DFT results

1. Ti2CrRh [P4/mmm], (100) surface, ending in half a plane of Ti over CrRh: r²SCAN perpendicular relaxation of the outermost titanium atoms away from the slab's central plane -0.13 Å
2. La2MoO5 [I4/m], (101) surface, ending in O over LaO: r2SCAN+U perpendicular relaxation of the outermost oxygen atoms away from the slab's central plane -0.08 Å
3. lithium hydrogen sulfate [P21/c, #14], (010)-oriented surface, LiO termination above O: r2SCAN+rVV10 perpendicular relaxation of the outermost oxygen atoms away from the slab's central plane -0.13 Å, perpendicular relaxation of the outermost lithium atoms away from the slab's central plane -0.54 Å
4. Hf2O7Sr3 [Ccce, #68], (001)-oriented surface, 2 O termination above Sr3Hf2O3: r²SCAN perpendicular relaxation of the outermost oxygen atoms away from the slab's central plane -0.17 Å
5. CuGaSTe [Cc, #9], (010)-oriented surface, Ga termination above TeS: r²SCAN perpendicular relaxation of the outermost gallium atoms away from the slab's central plane -0.61 Å
6. GaInO3 [R-3, #148], (01-12)-oriented surface, O termination above O and In: r²SCAN perpendicular relaxation of the outermost oxygen atoms away from the slab's central plane -0.04 Å
7. Ba3MgO [Pm-3m], (110) surface, ending in half a plane of Ba over BaMgO: r2SCAN+rVV10 perpendicular relaxation of the outermost barium atoms away from the slab's central plane -0.10 Å
8. GePtY [Pnma, #62], (101)-oriented surface, Y2PtGe termination above Pt: r²SCAN perpendicular relaxation of the outermost germanium atoms away from the slab's central plane -0.02 Å, perpendicular relaxation of the outermost platinum atoms away from the slab's central plane -0.40 Å
9. TiCoAs [Pnma], (210) surface, ending in As over Ti: r²SCAN perpendicular relaxation of the outermost arsenic atoms away from the slab's central plane 0.11 Å
10. Bi2O7Sr2 [Imma, #74], (001)-oriented surface, half a plane of O termination above half a plane of Sr2Bi2, half a plane of O and O: r²SCAN perpendicular relaxation of the outermost oxygen atoms away from the slab's central plane -0.01 Å
11. KNaPrNbO5 [P4/nmm], (100) surface, ending in 2 O over KNaPrNbO: r²SCAN perpendicular relaxation of the outermost oxygen atoms away from the slab's central plane -0.09 Å
12. rubidium uranate [I4/mmm, #139], (001)-oriented surface, Rb termination above O: r²SCAN perpendicular relaxation of the outermost rubidium atoms away from the slab's central plane -0.03 Å
13. beta-manganese monoboride, (001)-oriented surface, MnB termination above MnB: r²SCAN perpendicular relaxation of the outermost manganese atoms away from the slab's central plane 0.03 Å, perpendicular relaxation of the outermost boron atoms away from the slab's central plane -0.10 Å
14. n = 2 Ruddlesden–Popper Ba3Hf2S7, (100)-oriented surface, Ba3Hf2S7 termination above Ba3Hf2S7: r2SCAN+rVV10 perpendicular relaxation of the outermost barium atoms away from the slab's central plane -0.42 Å, perpendicular relaxation of the outermost hafnium atoms away from the slab's central plane -0.11 Å
15. Cr2Cu5O10 [P-1, #2], (001)-oriented surface, O termination above O and Cu: r²SCAN perpendicular relaxation of the outermost oxygen atoms away from the slab's central plane -0.01 Å
16. yttrium scandate [R-3, #148], (10-11)-oriented surface, O termination above Sc: r²SCAN perpendicular relaxation of the outermost oxygen atoms away from the slab's central plane -0.82 Å
17. BRh6Ti2 [Fm-3m, #225], (110)-oriented surface, 2 Rh termination above Ti2Rh2B: r²SCAN perpendicular relaxation of the outermost rhodium atoms away from the slab's central plane -0.14 Å
18. BaF7Nb [P21/m, #11], (10-1)-oriented surface, F termination above 2 F, F, Nb, Ba and 2 F: r²SCAN perpendicular relaxation of the outermost fluorine atoms away from the slab's central plane -0.04 Å
19. manganese gallium selenide [P-42m, #111], (001)-oriented surface, half a plane of Mn termination above 2 Se: r2SCAN+rVV10 perpendicular relaxation of the outermost manganese atoms away from the slab's central plane -2.62 Å
20. AgPS [Pnma, #62], (100)-oriented surface, S termination above Ag: r²SCAN perpendicular relaxation of the outermost sulfur atoms away from the slab's central plane 0.09 Å
21. Co2GeMn [Fm-3m, #225], (111)-oriented surface, half a plane of Mn termination above Co: r²SCAN perpendicular relaxation of the outermost manganese atoms away from the slab's central plane -0.05 Å
22. ordered NiGe0.125Si0.875 [P-1, #2], (01-1)-oriented surface, Ni termination above Si, Si and Ni: r²SCAN perpendicular relaxation of the outermost nickel atoms away from the slab's central plane -0.40 Å
23. Ca2SiZn3 [Fmmm, #69], (010)-oriented surface, half a plane of CaZn2 termination above CaZnSi: r²SCAN perpendicular relaxation of the outermost calcium atoms away from the slab's central plane -0.55 Å, perpendicular relaxation of the outermost zinc atoms away from the slab's central plane -0.12 Å
24. Au3Hf [Pmmn, #59], (021)-oriented surface, Au3Hf termination above Au3Hf: r²SCAN perpendicular relaxation of the outermost gold atoms away from the slab's central plane -0.08 Å, perpendicular relaxation of the outermost hafnium atoms away from the slab's central plane -0.37 Å
25. Ba2CrO4 [P21/c], (011) surface, ending in O over O and Ba: r2SCAN+U perpendicular relaxation of the outermost oxygen atoms away from the slab's central plane -0.19 Å
26. ClPrTe [P4/nmm, #129], (111)-oriented surface, Pr termination above Te: r2SCAN+rVV10 perpendicular relaxation of the outermost praseodymium atoms away from the slab's central plane -0.44 Å
27. AsS4Sc5 [Immm, #71], (105)-oriented surface, AsS4Sc5 termination above AsS4Sc5: r²SCAN perpendicular relaxation of the outermost sulfur atoms away from the slab's central plane 0.08 Å, perpendicular relaxation of the outermost arsenic atoms away from the slab's central plane 0.29 Å
28. barium hexafluorostannate [R-3, #148], (11-20)-oriented surface, F termination above F, F and BaSn: r²SCAN perpendicular relaxation of the outermost fluorine atoms away from the slab's central plane -0.05 Å
29. zircon erbium orthovanadate, (100)-oriented surface, O termination above ErVO2: r²SCAN perpendicular relaxation of the outermost oxygen atoms away from the slab's central plane -0.06 Å
30. mercury(II) fluoride [Fm-3m, #225], (110)-oriented surface, HgF2 termination above HgF2: r²SCAN perpendicular relaxation of the outermost fluorine atoms away from the slab's central plane 0.02 Å, perpendicular relaxation of the outermost mercury atoms away from the slab's central plane -0.13 Å
31. Cl7Mn2Rb3 [I4/mmm, #139], (001)-oriented surface, Cl termination above Rb: r2SCAN+U+rVV10 perpendicular relaxation of the outermost chlorine atoms away from the slab's central plane -0.02 Å
32. AgGeLi2 [R-3m, #166], (0001)-oriented surface, Li termination above Ag: r²SCAN perpendicular relaxation of the outermost lithium atoms away from the slab's central plane -0.07 Å